Computed values

crystal	case	functional	remark	result
bare Si(100), with buckled dimers (p(2×2))	Cl atom (bonded to Si of the surface) of reacted SiHCl3 (split into Cl2HSi (on Si) and Cl (on Si)), coverage 0.85 per nm²	PBEsol ΔSCF on r²SCAN+rVV10 geometries	its lab check passed, but had no case like this; other products may be lower	Cl 2p3/2 BE (vs. E_vac of the adsorbate-free surface, one-point calibration to experiment) 203.99 eV
hydroxylated m-ZrO2(-111) at a bridging OH coverage of 4.5 nm⁻²	surface Zr atom (bonded to 6 O, and to O of the adsorbate; 1.7 Å below the adsorbate-free surface's top heavy atom) beside reacted CF3COOH (split into C2F3O2 (on Zr) and H (on O)), coverage 0.75 per nm²	PBEsol ΔSCF on r²SCAN+rVV10 geometries	its lab check passed, but had no case like this; other products may be lower; less sure for a transition metal in a compound	XPS chemical shift of Zr 3d5/2 from the substrate component 0.19 eV
reaction Rh(acac)(cod)* → Rh(CH3C(O)CHC(CH2)O)(cod)* + H* on Rh(111) precovered with 2.5 CH3 per nm²	1.57 nm² cell, acac: acetylacetonate, cod: 1,5-cyclooctadiene	harmonic transition-state theory on optB88-vdW//rev-vdW-DF2	the same calculation in rev-vdW-DF2 missed its lab check on clean surfaces' barriers; the search may have missed a lower arrangement of the layer; any barrier to entering the layer is left out; may be too fast, as any rise to the separated fragments isn't counted	base-10 logarithm of the reaction probability per incident gas molecule at 300 °C, if not blocked by the layer 0.0
rutile TiO2	(001) film at +0.5% biaxial strain, space group I212121	r²SCAN+rVV10	not checked against measurements; its symmetry isn't settled	proportion of the valence band edge derived from oxygen states 0.96; Ti character of the CBM 0.96